Computed values

## Rh3SnGe2 (20-21) surface (P6/mmm, no. 191)
LDA results
work function: 4.98 eV

## ScNb2Os4Al (312) surface (P4/mmm, no. 123)
r2SCAN results
work function: 3.91 eV

## BaSc2Ta2N5 (0001) surface (R-3m, no. 166)
r²SCAN+rVV10 results
work function: 2.73 eV

## Ta2BC (101) surface (Cmcm, no. 63)
PBEsol results
work function: 4.09 eV

## Tc3Co (P63/mmc), (20-21) surface, no spin
r2SCAN results
work function: 4.80 eV

## Cu6Au3Ge (101) surface (P21/m, no. 11)
r2SCAN results
work function: 4.98 eV

## Zr2BeB3 (22-43) surface (R-3, no. 148)
r2SCAN results
work function: 4.03 eV

## Zr19Te21 (10-10) surface (P31m, no. 157)
r2SCAN results
work function: 3.86 eV

## La3Os4Ir2 (10-11) surface (P-3m1, no. 164)
r²SCAN+rVV10 results
work function: 2.64 eV

## ZrZnGe (001) surface (Pnma, no. 62)
r2SCAN results
work function: 4.33 eV

## Li2Ni2Ga3 (R-3m), (0001) surface, no spin
r2SCAN results
work function: 2.11 eV

## BaNbO3 (010) surface (Cmcm, no. 63)
r²SCAN+rVV10 results
work function: 2.25 eV

## Ti3Ge (111) surface (Cmcm, no. 63)
r2SCAN results
work function: 3.42 eV

## Ba3Pd2 (P63/mmc), (0001) surface
r2SCAN results
work function: 2.20 eV

## FeNi2Zn (100) surface (I4/mmm, no. 139)
r2SCAN results
work function: 4.66 eV

## VTc2As (Fm-3m), (211) surface
r²SCAN+rVV10 results
work function: 4.48 eV

## Hf2ZrTi2Os5Ir5Al5 (C2), (201) surface
r2SCAN results
work function: 4.56 eV

## TiTaAl2 (213) surface (I4/mmm, no. 139)
r2SCAN results
work function: 4.10 eV

## Y3Ni2RhSb3 (130) surface (Imm2, no. 44), NM calculation
r2SCAN results
work function: 3.78 eV

## MnAl (Pmma), (211) surface
r2SCAN results
work function: 4.53 eV

## TiB4 (001) surface (C2/m, no. 12)
r2SCAN results
work function: 4.91 eV

## SnSbTe3 (001) surface (P21/m, no. 11)
r²SCAN+rVV10 results
work function: 4.98 eV

## Cs2AuH2 (510) surface (Cmce, no. 64)
r²SCAN+rVV10 results
work function: 1.96 eV

## Fe2Pd7 (310) surface (C2/m, no. 12)
r2SCAN results
work function: 4.88 eV